First-principles data

According to r²SCAN, the (331) surface of Ga3AlP4 [P-43m] (remark: may be polar) has a surface energy of 1.20 J/m2.

According to r²SCAN+rVV10, InSb2Se3 [P-3m1] has a width of the hyperbolic range of photon energy of 0.00 eV, a chroma C* of 6, a lightness L* of 72, a redness a* of 4, a yellowness b* of -4 and a share of sunlight that a flat surface absorbs of 55 %.

According to r²SCAN, Ce3Pt3Bi4 [I-43d] (remark: without scattering by electrons or spins; metallic, and in good metals electrons carry most of the heat; the lattice part leaves out scattering by electrons, so may be too high) has a lattice thermal conductivity along a at 300 K by the Boltzmann equation in r2SCAN of 1.06 W/(m K), a lattice thermal conductivity along b at 300 K by the Boltzmann equation in r2SCAN of 1.06 W/(m K), a lattice thermal conductivity along c at 300 K by the Boltzmann equation in r2SCAN of 1.06 W/(m K), a mean lattice thermal conductivity with one isotope of each element at 300 K by the Boltzmann equation in r2SCAN of 1.14 W/(m K) and a lattice thermal conductivity in its best direction at 300 K by the Boltzmann equation in r2SCAN of 1.06 W/(m K).

At the r²SCAN level, Ni7Ta [I4/mmm] shows an energy of formation of -0.12 eV/atom.

At the r²SCAN+rVV10 level, Nb3SeS3 [P63/m] shows an energy of formation of -1.21 eV/atom.

At the r²SCAN level, the (001) Mo2Si surface [I4/mcm] shows a surface energy of 2.92 J/m2.

According to r²SCAN, for the best-conducting or the mean polarisation, HfSc3N4 [Cmmm] has a photon energy at which transitions between bands give an ε2 of 1 for the best-conducting or the mean polarisation of 0.55 eV and an energy of the lowest plasmon for the best-conducting or the mean polarisation of 1.86 eV.

According to derived from AMSET without the carriers' screening of phonons (r²SCAN's bands fitted to HSE06's, with spin-orbit coupling), and from the phonons' Boltzmann equation (r²SCAN+rVV10), ZnMg2Se2S [Cmc2_1] has a peak figure of merit with electrons at 600 K for the lattice scaled from 300 K of 0.0395.